{"compound": "the aqueous cleavage of the Si-C bond of Si(OSiH3)2(OH)-CH3 (a cluster model of a low-k organosilicate) by HF with H3O⁺", "system": "3 further explicit waters, etchant at 1 mol/L, its parts already together, associative path", "method": "ωB97M-V/SMD//B3LYP-D4", "remark": "this method missed its lab check", "ΔG‡(25 °C, largest rise from reactants or any earlier minimum) [kJ/mol]": 164.6, "log10 of the pseudo-first-order Eyring rate constant per bond in s⁻¹ at 25 °C and 1 mol/L preassociated etchant": -16.0}